Computed values

| crystal | symmetry | theory | average nearest-neighbor distance at the 10-coordinate Cu site [angstrom] |
|---|---|---|---|
| PtCu₂NiSi₄ | Pm | DFT (PBE) | 2.589 |